Computed values

r²SCAN run on ordered Hf0.5Ti0.5N [P4/mmm], (100) surface plane, half a layer of HfN termination above TiN finished: mean of the two principal surface stresses (tension positive) = 2.2 N/m
HSE06 run on hexagonal InGaO3 [P6_3/mmc], Mg-for-In substitution (Mg_In) finished: ε(0/−1) − E_v = 0.77 eV, E_c − ε(0/−1) = 2.51 eV
r2SCAN with HSE06 band edges run on Li3Zn2SbO6 [C2/m], Co-for-Zn substitution (Co_Zn), in the growth that favours it most finished: defect formation energy at mid-gap = -0.06 eV
r2SCAN+rVV10 run on MnSn5Se6 [C2/m], (131) surface plane, Se termination above MnSn5Se4, from the bulk band edges finished: E_vac − E_CBM = 3.86 eV